sX-LDA gives Sr2ZrTiO6 (C2/m) a calculated maximum gap around the Fermi energy of 4.120 eV and a calculated energy gap between occupied and unoccupied states of 4.120 eV.
r²SCAN+rVV10 gives a (1 1 0)-oriented surface of Co4CuTi5 (P4/mmm, No. 123) (8.3 Å film) (remark: doubtful) a magnetization M of 0.07 Bohr magnetons per atom.